{"formula": "P21/c Hf0.5Zr0.5O2 co-doped with 6.25% Gd and 3.12% Ti on the cation sublattice, charge-compensated by vacancies on 1.56% of O sites", "case": "zero external stress, random alloy modelled by one Zr15Hf14Gd2TiO63 SQS", "xc": "r2SCAN", "tr(ε^S)/3 (static, relative)": 19.2, "minimum principal static dielectric constant (clamped, constant strain)": 16.4, "intermediate principal static dielectric constant (strain-clamped)": 19.8, "maximum principal value of the clamped static dielectric tensor (constant strain)": 21.4}